At the r²SCAN level, LiVF5 (space group C2/c, no. 15) (remark: the magnetic order is undecided) shows a largest local moment of 0.76 Bohr magnetons, a magnetic polarization J of 0.14 T and an energy change from FM to the most stable non-FM ordering of 4 meV per magnetic atom. According to r²SCAN+rVV10, MgV8O20 (space group P-1) has a largest local moment of 0.35 Bohr magnetons, a magnetic polarization J of 0.00 T and an energy change from FM to the most stable non-FM ordering of -1 meV per magnetic atom. At the r²SCAN level, BiNi2O4 (space group Fd-3m, no. 227) (remark: the magnetic order is undecided) shows a largest local moment of 1.50 Bohr magnetons, a magnetic polarization J of 0.43 T, an unsigned degree of spin polarisation at EF of 21 % and an energy change from FM to the most stable non-FM ordering of 1 meV per magnetic atom. At the r²SCAN level, Sc12Ni5Sb (space group Immm, no. 71) (remark: the magnetic order is undecided) shows a largest local moment of 0.28 Bohr magnetons, a magnetic polarization J of 0.05 T and an unsigned degree of spin polarisation at EF of 11 %. According to r²SCAN, CsCeSiSe4 (space group P212121, no. 19) (remark: the magnetic order is undecided) has a largest local moment of 1.02 Bohr magnetons and a magnetic polarization J of 0.05 T. At the r²SCAN level, Ti2Si (space group I4/mmm, no. 139) shows a largest local moment of 0.49 Bohr magnetons, a magnetic polarization J of 0.00 T, an unsigned degree of spin polarisation at EF of 0.00 % and an energy change from FM to the most stable non-FM ordering of -12 meV per magnetic atom. At the r²SCAN level, Ho6PuO12 (space group R-3, no. 148) (remark: 4f moments left out; the magnetic order is undecided) shows a largest local moment of 2.05 Bohr magnetons, a magnetic polarization J of 0.09 T and an energy change from FM to the most stable non-FM ordering of 0.0 meV per magnetic atom. At the r²SCAN level, GdSF (space group P4/nmm, no. 129) shows a largest local moment of 6.92 Bohr magnetons, a magnetic polarization J of 0.00 T and an energy change from FM to the most stable non-FM ordering of -1 meV per magnetic atom. According to HSE06, Gd3CuO6 (space group P-1, no. 2) has a largest local moment of 6.87 Bohr magnetons, a magnetic polarization J of 0.00 T and an energy change from FM to the most stable non-FM ordering of -2 meV per magnetic atom. At the r²SCAN level, hexagonal Ce3Al (remark: the magnetic order is undecided) shows a largest local moment of 0.79 Bohr magnetons, a magnetic polarization J of 0.00 T, an unsigned degree of spin polarisation at EF of 0.00 % and an energy change from FM to the most stable non-FM ordering of -1 meV per magnetic atom. According to r²SCAN, HfMnSi (space group Pnma, no. 62) has a largest local moment of 3.06 Bohr magnetons, a magnetic polarization J of 0.00 T, an unsigned degree of spin polarisation at EF of 0.00 % and an energy change from FM to the most stable non-FM ordering of -65 meV per magnetic atom. According to r²SCAN+U, MnAlGeO5 (space group Pnnm, no. 58) has a largest local moment of 3.30 Bohr magnetons, a magnetic polarization J of 0.00 T and an energy change from FM to the most stable non-FM ordering of -46 meV per magnetic atom.